First-principles data

Q: What does DFT (PBE) give for NaCoCl3 (Cc, #9)?
A: The largest atomic moment is 2.32 μB, the magnetisation is 0.00 T and the lead of parallel spins over the best other order is -6 meV per magnetic atom.

Q: What does r2SCAN+rVV10 give for Au3SeBr (R3m, #160)?
A: The theoretical band gap is 2.36 eV.

Q: What does r2SCAN+rVV10 give for CsFeWCl7 (P4_2/mmc, #131)?
A: The density is 4.10 g/cm³, the energy above competing phases is 37 meV/atom and the cohesive energy is 3.72 eV/atom.

Task: estimate the r2SCAN+U result for TbMnO3 (Pnma, #62).
Answer: density 7.60 g/cm³ and energy above competing phases -38 meV/atom